DFT results

crystal, space group, system, theory, remark, result
B₆Sb, R-3m, -, DFT (PBEsol), -, static k value 9
Sn₂ZrS₂Se₄, Cm, "2D slab, layer count 2", rSCAN, doubtful, electron affinity χ 5.8 eV
ε-HFeO₂, -, "(100) slab, 8.3 Å thick film", r2SCAN meta-GGA, -, magnetization M 1.2 μB per atom
Zn₄IrY, F-43m, "neutral yttrium antisite on the zinc site, 24-site supercell", r2SCAN meta-GGA, -, average outward displacement of the defect's nearest neighbors 0.136 Å; largest atomic shift in the host crystal 0.170 Å
BiLaO₄, C2/c, "(001) slab, 4.1 Å thick film", DFT (PBEsol), -, calculated band gap E_g 1.3 eV
SnTa₂O₆, C2/m, "(010) slab, 7.7 Å thick film", BEEF-vdW, -, E_vac − E_VBM 6.0 eV
MgBaAsF, P4/nmm, "(100) slab, 6.5 Å thick film", SevenNet-l3i5+D3(BJ) (machine-learned potential), -, γ_surf 0.9 J m-2
CaSb₂O₄, C2/m, "neutral hydrogen at an interstitial site, 28-site supercell", rVV10, doubtful: the cell isn't fully relaxed, total magnetization of the cell 0.987 μ_B; max. atomic spin moment m_s 0.054 μ_B